* the reaction Ru(C6H6)(chd)* + O* → Ru(chd)* + cyclo[CH(O)CHCHCHCHCH]* on Ru(0001), chd: 1,3-cyclohexadiene: harmonic transition-state theory on rev-vdW-DF2 (remark: this method missed its lab check on barriers; the path may rise further; only an estimate, as no saddle converged) lg(kf/s⁻¹) at 200 °C, site-normalised, unit coverages 0.4, lg(kf/s⁻¹) at 300 °C, site-normalised, unit coverages 2.5, lg(kf/s⁻¹) at 400 °C, site-normalised, unit coverages 4.0, log10 of the reverse rate constant in s⁻¹ at 300 °C, per site at unit coverages -7.0
* amorphous InGaZnO4 of low density (4.75 g/cm³), O atom (bonded to 2 Ga and 1 Zn; 3.48 Å from the defect) at interstitial H (charge +1; as a hydroxyl; nearest metals Zn at 2.5 Å, In at 2.6 Å, Ga at 2.6 Å, Zn at 2.6 Å and Zn at 2.8 Å): r2SCAN (remark: not checked against measurements; a learned potential made the glass; includes a lasting rearrangement of the glass; without the cell's charged background, about 0.2 eV higher per unit of positive charge; with the core hole its sign may differ) initial-state contribution to the O 1s binding energy shift from the average over O atoms in the defect-free film 0.12 eV, initial-state O 1s core-level binding energy shift relative to the same atom in the defect-free structure -0.14 eV
* the aqueous equilibrium [Zn(H2O)6]²⁺ + C5H8NO2⁻ ⇌ [Zn(C5H8NO2)(H2O)4]⁺ + 2 H2O, ligand, in any protonation state: L-prolinate: r²SCAN-D4/SMD//B3LYP-D4 with 12 explicit outer waters (remark: the same calculation in ωB97M-V/SMD missed its lab check; the method's mean absolute error on like measurements is 1.9 log units) common logarithm of the equilibrium binding constant at 25 °C 7.4
* otherwise clean Si(001)-2×1 under +1.5% in-plane strain, reaction H* + H* → H2(g) (recombinative desorption) at the two atoms of one dimer (Si-H and Si-H), lateral cell area of 2.44 nm²: rev-vdW-DF2//r²SCAN+rVV10 (remark: r2SCAN+rVV10 missed its lab check on barriers) activation barrier 2.32 eV, reverse barrier from the adsorbed products 0.53 eV
* alpha-quartz SiO2 [P3221], N on O's site next to interstitial Cu, charge -1, spin 1/2, about C1 symmetry, nucleus: Cu with 1 N at 1.90 Å, 1 Si at 2.31 Å and 1 O at 2.36 Å, part of the defect and with the most spin: PBEsol on HSE06 geometries (remark: this charge is never the stable one) net unpaired spin inside the atomic Voronoi polyhedron 0.310 electrons
* hydroxylated monoclinic HfO2(-111) surface (2.3 terminal OH/nm², 2.3 bridging OH/nm²), surface Hf atom (bonded to 7 O, and to Cl of the adsorbate; 2.0 Å below the adsorbate-free surface's top heavy atom) beside intact adsorbed Si2Cl6, θ = 0.76 nm⁻²: HSE06 ΔSCF on r²SCAN+rVV10 geometries (remark: its lab check passed, but had no case like this; partly dissociated, with a bond stretched by over 18%; its calibration, in a metal, may not carry over; at best metastable, as a reacted form is lower; less sure for a transition metal in a compound) Hf 4f7/2 XPS peak position on a binding-energy scale zeroed at the adsorbate-free surface's vacuum level and calibrated with one measured line 21.56 eV
* hydrogenated amorphous silicon carbonitride (SiCN:H) with 21% H (modelled as Si46N32C26H28), reaction Si-N + NH3 → Si-NH2 + H-N of one molecule with one Si-N bond, at one 1.79 Å bond picked for a low transition state and for a low product, with the attacked Si bonded to 1 H and 3 N, and the leaving N to 3 Si at angles of 89° and 120° to the bond, with the molecule beside it, before it reacts: r²SCAN+rVV10 (remark: the glass is a bond-switching model) attacked-Si Bader charge 3.01 e, leaving N Bader charge -2.26 e, Bader charge of the molecule-derived N -1.40 e, Bader charge on the transferred H atom 0.50 e
* Mo(110) surface reaction step MoOCl3(s) + Si(CH3)3(s) → MoOCl2(s) + SiCl(CH3)3(s), with (s) denoting an adsorbed surface species: harmonic transition-state theory on r²SCAN+rVV10//rev-vdW-DF2 (remark: the same calculation in rev-vdW-DF2 missed its lab check on barriers; only an estimate, as no saddle converged) lg(kf/s⁻¹) at 200 °C, site-normalised, unit coverages -8.8, lg(kf/s⁻¹) at 300 °C, site-normalised, unit coverages -5.1, lg(kf/s⁻¹) at 400 °C, site-normalised, unit coverages -2.5, log10 of the reverse rate constant in s⁻¹ at 300 °C, per site at unit coverages 6.8